Calculated properties

Q: What does BEEF-vdW on rev-vdW-DF2 geometries give for an ordered monolayer of the phosphonic acid C6H6F9O3P (R-PO(OH)2 → RPO3H* + ½ H2, R = 1H,1H,2H,2H-perfluorohexyl) on clean TiN(100) (3.2 molecules/nm², 2 per cell) (remark: this kind of calculation missed its lab check; such changes were mostly too negative)?
A: The work function shift ΔΦ on coating is 1.67 eV.

Q: What does optB88-vdW on rev-vdW-DF2 geometries give for an ordered monolayer of the phosphonic acid C11H23O3P (R-PO(OH)2 → RPO3H* + ½ H2, R = undec-10-enyl) on bare Al(111) substrate (3.63 molecules/nm², 1 per cell) (remark: this kind of calculation missed its lab check; such changes were mostly too negative; noisy by about 0.05 eV; a thicker slab binds a little more weakly)?
A: The work function shift ΔΦ on coating is -1.48 eV.

Task: estimate the optB88-vdW on rev-vdW-DF2 geometries result for an ordered monolayer of the phosphonic acid C6H7O3P (R-PO(OH)2 → RPO3H* + ½ H2, R = phenyl) on bare RuAl(110) (3.99 molecules per nm², 2 per cell) (remark: this kind of calculation missed its lab check; r2SCAN+rVV10's magnetism here may be an artefact; such changes were mostly too negative; noisy by about 0.05 eV).
Answer: work function shift ΔΦ on coating -1.67 eV

Q: What does r2SCAN+rVV10 on rev-vdW-DF2 geometries give for an ordered monolayer of C6H6O (R-OH → RO* + H*, R = phenyl, H* on a surface anion) on bare hexagonal La2O3(0001) (3.74 molecules per nm², 2 per cell) (remark: this kind of calculation missed its lab check; such changes were mostly too negative; includes a rearrangement of the surface)?
A: The ΔΦ (vacuum level shift, no band bending) is -0.66 eV.

Q: What does BEEF-vdW on rev-vdW-DF2 geometries give for an ordered monolayer of the amine C4H11N (R-NH2 → RNH2*, R = butyl) on bare WC(0001), ending in W (5.47 molecules per nm², 2 per cell) (remark: this kind of calculation missed its lab check; such changes were mostly too negative)?
A: The work function shift ΔΦ on coating is -3.02 eV.

Task: estimate the r2SCAN+rVV10 on rev-vdW-DF2 geometries result for an ordered monolayer of the carboxylic acid C3H6O2 (R-COOH → RCOO* + ½ H2, R = ethyl) on bare Ni(111) substrate (4.81 molecules/nm², 1 per cell) (remark: this kind of calculation missed its lab check; such changes were mostly too negative).
Answer: work function shift ΔΦ on coating -1.41 eV

Task: estimate the rev-vdW-DF2 result for an ordered monolayer of the thiol C12H10S (R-SH → RS* + ½ H2, R = biphenyl-4-yl) on bare Ta(110) (5.21 molecules per nm², 2 per cell) (remark: this kind of calculation missed its lab check; such changes were mostly too negative).
Answer: work function shift ΔΦ on coating -2.11 eV

Q: What does optB88-vdW on rev-vdW-DF2 geometries give for an ordered monolayer of the carboxylic acid C12H22O2 (R-COOH → RCOO* + ½ H2, R = undec-10-enyl) on bare Co(0001) substrate (4.76 molecules/nm², 1 per cell) (remark: this kind of calculation missed its lab check; such changes were mostly too negative; noisy by about 0.05 eV)?
A: The work function shift ΔΦ on coating is -1.18 eV.

Q: What does rev-vdW-DF2 give for an ordered monolayer of the thiol C4H10S (R-SH → RS* + H*, R = butyl, H* on a surface anion) on clean RuO2(110) (5.1 molecules/nm², 2 per cell) (remark: this kind of calculation missed its lab check; r2SCAN+rVV10's magnetism here may be an artefact; such changes were mostly too negative; without spin, though the layer may be magnetic)?
A: The work function shift ΔΦ on coating is -2.23 eV.

Q: What does r2SCAN+rVV10 on rev-vdW-DF2 geometries give for an ordered monolayer of the carboxylic acid C13H23F3O2 (R-COOH → RCOO* + ½ H2, R = 12,12,12-trifluorododecyl) on bare Ag(111) substrate (3.47 molecules/nm², 1 per cell) (remark: this kind of calculation missed its lab check; such changes were mostly too negative)?
A: The work function shift ΔΦ on coating is 0.50 eV.

Task: estimate the optB88-vdW on rev-vdW-DF2 geometries result for an ordered monolayer of the phosphonic acid C2H7O3P (R-PO(OH)2 → RPO3H* + ½ H2, R = ethyl) on bare Rh(111) substrate (4.02 molecules/nm², 1 per cell) (remark: this kind of calculation missed its lab check; such changes were mostly too negative; noisy by about 0.05 eV).
Answer: work function shift ΔΦ on coating -1.57 eV

Q: What does rev-vdW-DF2 give for an ordered monolayer of the carboxylic acid C7H6O2 (R-COOH → RCOO* + ½ H2, R = phenyl) on clean ZrN(100) (4.77 molecules/nm², 2 per cell) (remark: this kind of calculation missed its lab check; such changes were mostly too negative)?
A: The work function shift ΔΦ on coating is -0.25 eV.

Q: What does r2SCAN+rVV10 on rev-vdW-DF2 geometries give for an ordered monolayer of the carboxylic acid C13H26O2 (R-COOH → RCOO* + ½ H2, R = dodecyl) on bare Re(0001) substrate (5.08 molecules/nm², 1 per cell) (remark: this kind of calculation missed its lab check; such changes were mostly too negative)?
A: The work function shift ΔΦ on coating is -1.99 eV.

Q: What does BEEF-vdW on rev-vdW-DF2 geometries give for an ordered monolayer of the thiol C11H22S (R-SH → RS* + H*, R = undec-10-enyl, H* on a surface anion) on (001) face of bare monoclinic HfO2 (3.79 molecules/nm², 1 per cell) (remark: this kind of calculation missed its lab check; such changes were mostly too negative; the surface may rebuild to a lower form)?
A: The ΔΦ (vacuum level shift, no band bending) is -0.15 eV.

Task: estimate the optB88-vdW on rev-vdW-DF2 geometries result for an ordered monolayer of the alkyne C14H26 (C-H* + R-C≡CH → C-CH=CHR*, R = dodecyl) on diamond(111), with one H on each top C atom (3.65 molecules per nm², 1 per cell) (remark: this kind of calculation missed its lab check; such changes were mostly too negative).
Answer: ΔΦ (vacuum level shift, no band bending) -0.45 eV

Q: What does optB88-vdW on rev-vdW-DF2 geometries give for an ordered monolayer of the phosphonic acid C18H39O3P (R-PO(OH)2 → RPO3H* + ½ H2, R = octadecyl) on bare Cu(110) (4.46 molecules per nm², 2 per cell) (remark: this kind of calculation missed its lab check; such changes were mostly too negative; noisy by about 0.05 eV; a thicker slab binds a little more weakly)?
A: The work function shift ΔΦ on coating is -0.46 eV.

Q: What does rev-vdW-DF2 give for an ordered monolayer of the carboxylic acid C19H38O2 (R-COOH → RCOO* + ½ H2, R = octadecyl) on bare W(110) substrate (4.72 molecules/nm², 1 per cell) (remark: this kind of calculation missed its lab check; such changes were mostly too negative; a carboxylate has bent over, and binds through its carbon too)?
A: The work function shift ΔΦ on coating is -1.18 eV.

Q: What does optB88-vdW on rev-vdW-DF2 geometries give for an ordered monolayer of the amine C6H7N (R-NH2 → RNH2*, R = phenyl) on bare Pt(111) substrate (3.75 molecules/nm², 1 per cell) (remark: this kind of calculation missed its lab check; such changes were mostly too negative; noisy by about 0.05 eV)?
A: The work function shift ΔΦ on coating is -2.66 eV.

Q: What does rev-vdW-DF2 give for an ordered monolayer of the alcohol C8H18O (R-OH → RO* + H*, R = octyl, H* on a surface anion) on bare rutile TiO2(110) (2.61 molecules per nm², 1 per cell) (remark: this kind of calculation missed its lab check; sensitive to the slab's thickness; such changes were mostly too negative)?
A: The ΔΦ (vacuum level shift, no band bending) is -1.35 eV.

Q: What does r2SCAN+rVV10 on rev-vdW-DF2 geometries give for an ordered monolayer of the carboxylic acid C19H38O2 (R-COOH → RCOO* + H*, R = octadecyl, H* on a surface anion) on uncoated rutile-phase GeO2(110) (3.74 molecules/nm², 2 per cell) (remark: this kind of calculation missed its lab check; sensitive to the slab's thickness; such changes were mostly too negative)?
A: The ΔΦ (vacuum level shift, no band bending) is -2.54 eV.

Q: What does rev-vdW-DF2 give for an ordered monolayer of the amine C10H6F17N (R-NH2 → RNH2*, R = 1H,1H,2H,2H-perfluorodecyl) on uncoated rutile-phase SnO2(110) (3.11 molecules/nm², 2 per cell) (remark: this kind of calculation missed its lab check; sensitive to the slab's thickness; such changes were mostly too negative)?
A: The ΔΦ (vacuum level shift, no band bending) is -1.38 eV.

Task: estimate the BEEF-vdW on rev-vdW-DF2 geometries result for an ordered monolayer of the thiol C11H24OS (R-SH → RS* + ½ H2, R = 11-hydroxyundecyl) on clean NiAl(110) (4.33 molecules/nm², 1 per cell) (remark: this kind of calculation missed its lab check; such changes were mostly too negative).
Answer: work function shift ΔΦ on coating -1.01 eV

Task: estimate the rev-vdW-DF2 result for an ordered monolayer of the aminosilane C15H36N2Si (O-H* + R-SiMe2(NMe2) → O-SiMe2R* + HNMe2, R = 11-aminoundecyl) on (0001) face of α-quartz (SiO2) carrying 9.7 geminal silanol groups per square nanometre (2.44 molecules/nm², 2 per cell) (remark: this kind of calculation missed its lab check; such changes were mostly too negative).
Answer: ΔΦ (vacuum level shift, no band bending) -0.62 eV

Q: What does r2SCAN+rVV10 on rev-vdW-DF2 geometries give for an ordered monolayer of the carboxylic acid C13H26O2 (R-COOH → RCOO* + H*, R = dodecyl, H* on a surface anion) on bare tetragonal SrTiO3(001), SrO-ended (3.3 molecules per nm², 1 per cell) (remark: this kind of calculation missed its lab check; such changes were mostly too negative)?
A: The ΔΦ (vacuum level shift, no band bending) is 1.64 eV.